bare W(110) vs. amorphous Si3N4 (4.3 nm⁻² NH2, 4.3 nm⁻² NH), initial uptake of Mo(CO)6 after the inhibitor benzenethiol (100 Pa; a layer with a one-molecule gap in each cell wherever it stays), precursor partial pressure 10 Pa | transition-state theory on optB88-vdW//r²SCAN+rVV10 (no better than guessing on published processes) (remark: r2SCAN+rVV10 missed its lab check on sticking probabilities; first steps on ideal surfaces, not a film's selectivity; one patch of a glass that a learned potential made; the slab has a lower form; this approach missed its lab check on selectivity; uptake on W(110) may be too high) | log10 of the uptake rate on W(110) over that on Si3N4 (150 °C) 10.4 | log10 of the uptake rate on W(110) over that on Si3N4 (250 °C) 9.2 | log10 of the uptake rate on W(110) over that on Si3N4 (350 °C) 10.9